| Crystal | Symmetry | Case | Functional | Remark | O 1s binding-energy shift from the defect-free crystal in the initial-state approximation (average of 8 atoms 2.3 Å from the defect center) [eV] |
|---|---|---|---|---|---|
| ceria (CeO2) | Fm-3m | Sc dopant on a Ce site, charge state -1 | r²SCAN | such values missed their lab check | -0.31 |